We ran PBEsol on a (10-10)-oriented trigonal chromium platinum telluride CrPtTe4 surface (space group #164) (6.9 Å thick film) and found that its work function is 5.05 eV.
When the (010) surface of MnP-type PtGe (space group Pnma) (3.7 Å film) is calculated with PBEsol, the work function is 4.97 eV.
When a (10-11)-oriented trigonal Hf2N2Se surface (space group #164) (5.6 Å thick film) is calculated with r2SCAN, the work function is 3.23 eV.
When a (111) film of MnNi3 (about 8 Å thick, with Co for the outermost Ni) is calculated with WC, the work function is 4.93 eV.
We ran PBEsol on a (010)-oriented monoclinic hafnium titanium sulfide HfTiS4 surface (space group #7) (6.0 Å thick film) and found that its work function is 5.51 eV.
When a (010)-oriented orthorhombic iron nickel boride FeNiB2 surface (space group #26) (7.8 Å thick film) is calculated with PBEsol (remark: doubtful), the work function is 5.26 eV.
In the lab, Fe (Im-3m) shows a work function of 4.65 eV (polycrystal, preferred literature value). We ran PBEsol on a (0001)-oriented hcp elemental iron surface (space group #194) (3.8 Å thick film) (remark: doubtful) and found that its work function is 5.18 eV.
When a (001) film of NiSi (about 8 Å thick, with Al for the outermost Si) is calculated with r2SCAN, the work function is 4.02 eV.